First-principles data

1. NaLiRaSnSe4 in I-4: DD-r2SCANH theoretical band gap 3.37 eV
2. L-Mg2NF, (001) surface plane, film 5.0 angstroms in thickness: HSE06 theoretical band gap 2.46 eV